Pd$_{6}$B (#15) (temperature: 300) was studied in Boltzmann equation in r2SCAN, where its average phonon linewidth-to-frequency ratio at 300 K from the Boltzmann transport equation with r2SCAN equals 2.29 % and its coherence fraction κ$_{C}$/(κ$_{P}$ + κ$_{C}$) at 300 K from r2SCAN BTE calculations equals 12.66 %.

Within Boltzmann equation in r2SCAN+rVV10, Y$_{5}$Fe$_{2}$Ni (#156) (temperature: 300) is found to have an average phonon linewidth-to-frequency ratio at 300 K from the Boltzmann transport equation with r2SCAN of 13.50 %.

Within Boltzmann equation in r2SCAN+rVV10, Cs$_{2}$SrCdI$_{6}$ (#87) (temperature: 300) is found to have an average phonon linewidth-to-frequency ratio at 300 K from the Boltzmann transport equation with r2SCAN of 25.90 %.